DFT results

4H-SiC, nearest-neighbor Ga_Si–B_C pair, 4H polytype, charge -1, spin 1/2, on the hexagonal site of Si and the quasi-cubic site of C, about Cs symmetry, nucleus: Si with 3 C at 1.89 to 1.90 Å and 1 B at 1.91 Å, 1.91 Å from the atom with the most spin, mean of 2 alike; HSE (remark: the isotropic part lacks core polarization); smallest-magnitude principal value of the ²⁹Si hyperfine tensor: 13.2 MHz; ²⁹Si A-tensor principal component of second-largest magnitude: 19.2 MHz; ²⁹Si principal hyperfine coupling constant of largest magnitude: 21.0 MHz